Within r2SCAN+rVV10, the etch step (*O)SiF3 + ClF3(g) → *OClF2 + SiF4(g) (ClF3 breaking the last Si-O back bond; once the site has reacted with 1 HF) on amorphous SiO2 with 4.1 F per nm² (at the Si that starts bonded to F at 1.56, F at 1.57, F at 1.57 and O at 1.61 Å, whose 1.61 Å bond breaks, 1.45 nm² cell) (remark: one patch of a glass that a learned potential made; one site of one small amorphous model; the surface is metastable, as it has a lower form) is found to have a ZPE correction to the activation energy from the adsorbed state of 0.01 eV, a zero-point correction to the barrier measured from the separated reactants of 0.03 eV and a ZPE correction to the reactant adsorption energy of 0.02 eV.
The reaction C2H4(g) → C2H4* (addition to dangling bonds; one C atom bonds to each site) at the two atoms of one dimer (bare Si and bare Si) on otherwise Cl-covered Si(001)-2×1 (2.36 nm² cell) was studied in r2SCAN+rVV10, where its zero-point energy correction to the activation barrier from the adsorbed state equals -0.01 eV, its zero-point vibrational energy (ZPVE) correction to the transition state energy with respect to the isolated reactants equals 0.06 eV, its zero-point energy correction to the adsorption energy before reaction equals 0.07 eV and its zero-point correction to the reaction energy (from the separated reactants to the product) equals 0.11 eV.